First-principles data

crystal; symmetry; system; functional; remark; result
SnZr4C2Se (11-20) surface; P-6m2, no. 187; 8.5 Å film; PBEsol; -; density of electronic states g(E) within roughly 0.2 eV on either side of the Fermi level 0.500 states/eV per atom
HgCd4O5 (001) surface; I4/m, no. 87; 7.1 Å film; HSE06; doubtful; calculated minimum direct band gap 0.819 eV
MnAl (manganese aluminum); I4_1/amd, no. 141; (101) face, 13.2 Å film; PBEsol; -; WF 3.99 eV
Sc3AsTe2; C2/c; neutral Te-on-Sc antisite (site 2 of 2), 36-atom cell; HSE06; -; density of electronic states g(E) within roughly 0.4 eV on either side of the Fermi level 0.377 states/eV per atom
W4Nb; C2/m, no. 12; -; optB88-vdW; -; density of electronic states g(E) within roughly 0.2 eV on either side of the Fermi level 0.416 states/eV per atom
RbInMo2O8 (rubidium indium molybdate); P-3m1, no. 164; neutral Mo-site vacancy, 36-atom cell; r²SCAN; -; "net spin magnetic moment per cell 6 μB; largest atomic spin magnetic moment 1.788 μB"
Al2Ti; Cmmm, no. 65; Zr incorporated on the Ti sublattice, 1 in 12; PBEsol; -; ΔE_sub -0.12 eV
Mo4InGeC2; P-6m2; (11-20) surface, 4.7 Å film; r²SCAN; -; calculated electronic band gap 0.00 eV